Calculated properties

r2SCAN+D3(BJ) run on indium gallium aluminum antimonide In2Ga2AlSb5 (I-4m2) finished: electron effective mass m* = 0.03 m₀
r2SCAN run on BiSb3Te6 (P21/m) finished: electron effective mass m* = 0.20 m₀
PBEsol run on Sr2SiO4 (Fddd) finished: electron effective mass m* = 0.42 m₀
r2SCAN+SOC run on half-Heusler HfPtPb (F-43m) finished: electron effective mass m* = 1.42 m₀
r2SCAN run on Mg6SSe5 (P31m) finished: electron effective mass m* = 0.22 m₀
r2SCAN+D3(BJ) run on zirconium palladium oxide ZrPd2O6 (P-31m) (remark: doubtful) finished: electron effective mass m* = 0.85 m₀
r2SCAN run on tin oxide SnO2 (P63/mmc) finished: electron effective mass m* = 0.28 m₀ [measured: SnO2 (P42/mnm): electron mass 0.3 m_e (density-of-states)]
LDA run on gallium aluminum nitride Ga2Al5N7 (C2/m) finished: electron effective mass m* = 0.40 m₀
r2SCAN+D3(BJ) run on InGeTe3 (P-31m) finished: electron effective mass m* = 0.39 m₀
mTASK run on CsHg2TlSe4 (I222) finished: electron effective mass m* = 0.55 m₀
LDA+SOC run on In2AlGaSe3Te (Pm) finished: electron effective mass m* = 0.10 m₀
r2SCAN+SOC run on In3Al2P4As (Imm2) finished: electron effective mass m* = 0.16 m₀
r2SCAN run on Cs2AlGaC4O12 (P-1) finished: electron effective mass m* = 1.35 m₀
r2SCAN run on Al4AsPSb2 (C2) finished: electron effective mass m* = 0.32 m₀
r2SCAN run on ordered Hg0.2Zn0.8Te (Imm2) finished: electron effective mass m* = 0.09 m₀
PBEsol run on InAl4BP6 (Cm) finished: electron effective mass m* = 0.29 m₀